First-principles data

compound; system; functional; remark; result
clean Ru(0001) surface; "reaction Ru(dmbd)(CO)3 → Ru(dmbd)(CO)2* + CO* (Ru(dmbd)(CO)3 = tricarbonyl(2,3-dimethylbutadiene)ruthenium) at a full inhibitor layer of trimethoxy(propyl)silane (bound by Si(nPr)(OMe)3 → SiC6H15O3* + ½ H2; 1.9 per nm²), less one molecule per cell,, 1.57 nm² cell"; r2SCAN+rVV10; "not checked against measurements; from a constrained structure, not a true saddle"; transition-state energy (relative to the separated reactants) -3.85 eV
amorphous SiO2 with 4.1×10¹⁴ OH/cm²; "reaction Mo(CO)6 → Mo(CO)5* + CO at a full inhibitor layer of butanoic acid (bound by nPrCOOH + OH* → C4H7O2* + H2O; 3.4 per nm²), less one molecule per cell,, 1.45 nm² cell"; r2SCAN+rVV10; "not checked against measurements; one patch of a glass that a learned potential made; the slab has a lower form"; "transition-state energy (relative to the separated reactants) 0.60 eV; activation barrier (from the adsorbed state) 1.30 eV; shift of the transition-state energy by the inhibitor (inhibited less uninhibited surface, each at its best site) 0.23 eV; reaction energy (from the separated reactants to the adsorbed products) 0.05 eV; reaction energy (from the separated reactants to the separated products) 0.19 eV"
a-Si3N4 slab terminated by NH2 (4.3 nm⁻²) and NH (4.3 nm⁻²); "reaction [C7H5O2]* + HfCl4 → Cl* + [C7H5O2]HfCl3 at a full inhibitor layer of benzoic acid (bound by PhCOOH + NH2* → C7H5O2* + NH3; 4.3 per nm²), 1.16 nm² cell"; r2SCAN+rVV10; "not checked against measurements; a higher saddle may lie on the way; its edge-sharing tetrahedra may be unusually reactive; one patch of a glass that a learned potential made; the slab has a lower form"; "transition-state energy (relative to the separated reactants) 2.37 eV; activation barrier (from the adsorbed state) 2.78 eV"